DFT results

| Formula | Space group | System | Functional | Remark | Result |
|---|---|---|---|---|---|
| Ru (elemental ruthenium) | #225 | Ru-site Mg at the (111) ISF | r²SCAN (VASP) | not checked against measurements; the reference site may not be converged | E_seg at the site nearest the fault plane, negative for binding 0.405 eV; ΔE_seg (most favorable site near the fault, negative = segregation favored) -0.113 eV |
| S in place of one Co atom 0.9 Å below the Co/Si-terminated CoSi(100) surface | - | S relaxes off the site | BEEF-vdW on rescaled rev-vdW-DF2 geometries | the same calculation in rev-vdW-DF2 missed its lab check on pure metals; metastable, as the impurity lies lower away from the site | energy change on moving the impurity to this site from an equivalent site 4.3 Å below the surface -4.24 eV |
| SiC (carborundum) | #216 | Ga substituting for Si at the (111) coherent twin boundary, rotational twin, charge state -1 | r2SCAN meta-GGA | not checked against measurements | dopant segregation energy at the site closest to the fault plane, taken from the side of the polar fault with the lower dopant energy, negative values meaning segregation is favored -0.014 eV |
| Ge (germanium) | #227 | B_Ge at the (111) extrinsic stacking fault, q = -1 | r²SCAN (VASP) | not checked against measurements | E_seg at the site nearest the fault plane, negative for binding 0.024 eV; ΔE_seg (most favorable site near the fault, negative = segregation favored) 0.020 eV |